Calculated properties

We ran SevenNet-0 (machine-learned potential) on CsCdCl3 (Pm-3m) (on the lattice of CsCdBr3) and found that its bulk modulus K is 13 GPa.
We ran EAM (force field) on Fe3PtNi3 (R3m) (-1.2% biaxial strain in the (0001) plane) and found that its E_strained − E_unstrained is 3.448 meV per atom and its average in-plane normal stress (+ tensile, − compressive) is -4.067 GPa.